Calculated properties

3C-silicon carbide [F$\bar{4}$3m, #216], Au$_\text{Si}$, 3C polytype, charge -2, spin 1/2, about Cs symmetry, nucleus: Au with 4 C at 2.14 to 2.15 Å, part of the defect, 2.14 Å from the atom with the most spin; hybrid DFT (HSE06) (remark: transition-metal guests' couplings missed their lab check; the orbital term is left out, and may be large); ¹⁹⁷Au isotropic hyperfine coupling constant -66.2 MHz; dipolar part T of the ¹⁹⁷Au hyperfine coupling (A∥ = a$_{iso}$ + 2T) 20.9 MHz
α-Al2O3 [R-3c], Au on Al's site, charge 0, spin 1, about C3 symmetry, nucleus: Au with 6 O at 2.06 to 2.16 Å, part of the defect and with the most spin; r2SCAN on HSE06 geometries (remark: transition-metal guests' couplings missed their lab check; the orbital term is left out, and may be large); ¹⁹⁷Au isotropic hyperfine coupling constant -128 MHz; dipolar part T of the ¹⁹⁷Au hyperfine coupling (A∥ = a$_{iso}$ + 2T) -1.50 MHz